Computed values

Task: estimate the PET-OMAD-S (machine-learned potential) result for InSc2Zn in Cmcm, orthorhombic.
Answer: compression modulus 74 GPa

Task: estimate the r²SCAN-L result for PbCdAg2S2Se2 in Fmm2, orthorhombic.
Answer: formation energy from the elements -0.3 eV per atom

Task: estimate the DFT-LDA result for AlZnRh2 in P4/mmm, tetragonal.
Answer: volume 13 Å3/atom

Q: What does r2SCAN meta-GGA give for ordered Sn0.4Ge0.6S0.4Te0.6 in Cm, monoclinic (+1% uniaxial strain along [100], other dimensions held)?
A: The computed direct gap Eg,dir is 0.715 eV.